DFT results

r²SCAN shifted to the HSE06 gap predicts that BaAt2·2H2O (C2/c) has a lowest photon energy with direct absorption coefficient α_dir ≥ 1 μm⁻¹ of 3.68 eV, a calculated energy difference ΔE (absorption onset minus band gap) of 0.14 eV, a lowest photon energy with direct absorption coefficient α_dir ≥ 10 μm⁻¹ of 4.59 eV, a 589 nm absorption coefficient due to k-conserving transitions of 0.00 per μm and an ideal solar cell efficiency for a 0.5 μm thick absorber with direct absorption only of 0.6 %.

r2SCAN meta-GGA predicts that B2CaO6Ru (R-3) has a m* of holes parallel to the (001) plane of 9.7 m0 and a hole effective mass along the c axis of 8.1 m0.

r²SCAN + spin-orbit coupling gives α-magnesium pyrovanadate a valence-band spin-splitting energy of 0.00 meV, a valence-band spin-splitting coefficient α of 0.00 eV Å, a magnitude of the conduction-band spin splitting of 0.00 meV and a spin-splitting coefficient αCB of 0.00 eV Å.

r²SCAN+rVV10 predicts that BrCsF (I4/mmm) has an elastic tensor component C11 of 30.4 GPa, an elastic tensor component C12 of 18.4 GPa, an elastic tensor component C13 of 13.6 GPa, an elastic tensor component C33 of 63.1 GPa, an elastic tensor component C44 of 4.9 GPa and an elastic tensor component C66 of 15.3 GPa.